{"formula": "monoclinic ZrO2", "case": "W dopant on a Zr site", "xc": "DFT (r2SCAN)", "remark": "this charge state isn't settled", "Bader charge on W for defect charge state q = -3 [e]": 1.42, "Bader charge on W for defect charge state q = -4 [e]": 1.17}